Calculated properties

[r²SCAN+rVV10] α-cristobalite SiO2(101) with 4.9 single silanols per nm², band of the Hf-N stretch of NH bonded to Hf and N (mixed with the motion of the slab's own bonds; one mode per cell) at the reacting site after the step O-HfCl3* + Me2NNH2 → O-HfCl2(NHNMe2)* + HCl (earlier: HfCl4 binds at O-H and loses Cl as HCl), 1.6 nm² cell (remark: such values missed their lab check in r2SCAN+rVV10; the product may have lower forms; less sure, as it couples to atoms that were held): harmonic wavenumber = 661 cm-1, harmonic wavenumber with D in place of H = 599 cm-1